First-principles data

Within DFT (r2SCAN), CdInO2 (space group R-3m, no. 166) is found to have a theoretical density of 6.92 g/cc, a cohesive energy per atom of 3.57 eV per atom and a density of states at the Fermi level of 0.301 per eV per atom. Within DFT (r2SCAN), Mg7Ru2O9 (space group P-31m, no. 162) is found to have a theoretical density of 5.00 g/cc, a decomposition energy (negative if stable) of 188 meV atom⁻¹ and a cohesive energy per atom of 5.11 eV per atom. Nd4SmTbTa2N8 (space group C2/m, no. 12) was studied in DFT (r2SCAN), where its theoretical density equals 9.77 g/cc, its decomposition energy (negative if stable) equals 55 meV atom⁻¹ and its density of states at the Fermi level equals 0.24 per eV per atom. Ta3Co6Ga2Al (space group Immm, no. 71) was studied in DFT (r2SCAN), where its theoretical density equals 11.37 g/cc, its decomposition energy (negative if stable) equals -1 meV atom⁻¹, its cohesive energy per atom equals 5.54 eV per atom and its density of states at the Fermi level equals 0.19 per eV per atom. Within DFT (r2SCAN), KCu14Ag3 (space group P-3m1) is found to have a theoretical density of 6.98 g/cc, a decomposition energy (negative if stable) of 58 meV atom⁻¹, a cohesive energy per atom of 3.50 eV per atom and a density of states at the Fermi level of 0.30 per eV per atom. Within DFT (r2SCAN), Zr3NbAl2 (space group P-3m1) is found to have a theoretical density of 5.92 g/cc, a decomposition energy (negative if stable) of 28 meV atom⁻¹, a cohesive energy per atom of 5.49 eV per atom and a density of states at the Fermi level of 0.71 per eV per atom. Y4Sc3Pd4 (space group Cmc21) (no spin) was studied in DFT (r2SCAN), where its theoretical density equals 5.90 g/cc, its cohesive energy per atom equals 4.67 eV per atom and its density of states at the Fermi level equals 1.037 per eV per atom. Within DFT (r2SCAN), BaCu2VO5 (space group P212121, no. 19) is found to have a theoretical density of 5.12 g/cc, a decomposition energy (negative if stable) of 74 meV atom⁻¹ and a cohesive energy per atom of 5.23 eV per atom. Ni9Pt4SiTe25 (space group P3, no. 143) was studied in DFT (r2SCAN), where its theoretical density equals 8.01 g/cc, its decomposition energy (negative if stable) equals 33 meV atom⁻¹, its cohesive energy per atom equals 3.50 eV per atom and its density of states at the Fermi level equals 0.43 per eV per atom. AgCuZnSnTe4 (space group I-4, no. 82) was studied in r2SCAN+rVV10, where its theoretical density equals 6.00 g/cc, its decomposition energy (negative if stable) equals 25 meV atom⁻¹ and its cohesive energy per atom equals 3.02 eV per atom. Ni10Pd6B (space group Im-3m) was studied in DFT (r2SCAN), where its theoretical density equals 9.94 g/cc, its decomposition energy (negative if stable) equals 130 meV atom⁻¹, its cohesive energy per atom equals 4.50 eV per atom and its density of states at the Fermi level equals 1.07 per eV per atom. Within r2SCAN+rVV10, Ba31Se32 (space group Amm2) is found to have a theoretical density of 4.90 g/cc, a decomposition energy (negative if stable) of 52 meV atom⁻¹ and a cohesive energy per atom of 4.77 eV per atom. Within DFT (LDA), Ta4SeS (space group P4/nmm) is found to have a theoretical density of 13.57 g/cc, a decomposition energy (negative if stable) of 18 meV atom⁻¹ and a density of states at the Fermi level of 0.60 per eV per atom. YbNiBi2 (space group P4/nmm, no. 129) was studied in DFT (PBEsol), where its theoretical density equals 11.64 g/cc and its density of states at the Fermi level equals 0.65 per eV per atom. YPd6Sn (space group Fm-3m) was studied in DFT (LDA), where its theoretical density equals 11.19 g/cc and its density of states at the Fermi level equals 0.26 per eV per atom. Within DFT (r2SCAN), CaSiF6 (space group P63/m, no. 176) is found to have a theoretical density of 2.91 g/cc and a cohesive energy per atom of 5.26 eV per atom. Experimentally, CaSiF6 (phase not stated) has a density of 2.662 g/cm³ (290.7 K). LiPt5Cu3 (space group Pmmm) was studied in DFT (r2SCAN), where its theoretical density equals 15.83 g/cc, its decomposition energy (negative if stable) equals 71 meV atom⁻¹, its cohesive energy per atom equals 4.86 eV per atom and its density of states at the Fermi level equals 0.70 per eV per atom. AuHf4Te8 (space group P3m1, no. 156) was studied in DFT (r2SCAN), where its theoretical density equals 7.90 g/cc, its cohesive energy per atom equals 4.44 eV per atom and its density of states at the Fermi level equals 0.263 per eV per atom. TaNiGe (space group Pnma, no. 62) was studied in OFR2, where its theoretical density equals 12.49 g/cc and its density of states at the Fermi level equals 0.47 per eV per atom. Ta2VCdP2S2 (space group R-3m, no. 166) was studied in DFT (r2SCAN), where its theoretical density equals 7.54 g/cc, its decomposition energy (negative if stable) equals 108 meV atom⁻¹, its cohesive energy per atom equals 5.23 eV per atom and its density of states at the Fermi level equals 0.33 per eV per atom. Within DFT (r2SCAN), ScNbO4 (space group I-4m2) is found to have a theoretical density of 4.25 g/cc, a decomposition energy (negative if stable) of 42 meV atom⁻¹ and a cohesive energy per atom of 6.94 eV per atom. Within DFT (r2SCAN), ThPt3Al2 (space group P6/mmm) is found to have a theoretical density of 13.48 g/cc, a decomposition energy (negative if stable) of 107 meV atom⁻¹, a cohesive energy per atom of 6.13 eV per atom and a density of states at the Fermi level of 0.47 per eV per atom. Na2Zn7Sn2As8 (space group P42/nmc, no. 137) was studied in r2SCAN+rVV10, where its theoretical density equals 5.33 g/cc, its decomposition energy (negative if stable) equals 15 meV atom⁻¹ and its cohesive energy per atom equals 2.71 eV per atom. Within r2SCAN+rVV10, Cs12Cd6Te11 (space group Cm) is found to have a theoretical density of 4.67 g/cc, a decomposition energy (negative if stable) of 37 meV atom⁻¹ and a cohesive energy per atom of 2.58 eV per atom.